{"compound": "tetragonal La1 Ni2 Pb1 Si1", "space_group": "#107", "method": "r²SCAN", "volume [Å³/atom]": 19.2}
{"compound": "tetragonal Ba1 O9 Pb3 Sr2", "space_group": "#123", "method": "GGA-PBEsol", "volume [Å³/atom]": 15.3}